First-principles data

crystal	case	functional	remark	A_iso(⁷⁵As) [MHz]	⁷⁵As anisotropic HFCC (A∥ − A_iso)/2 [MHz]
GaAs	gallium antisite on the arsenic site, charge -1, spin 1/2, about C3v symmetry, nucleus: As with 4 Ga at 2.45 to 2.46 Å, 4.1 Å from the atom with the most spin, mean of 3 alike	PBEsol on HSE06 geometries	the isotropic part lacks core polarization; in a test radical the isotropic part was over 25% off the all-electron value	30.7	15.1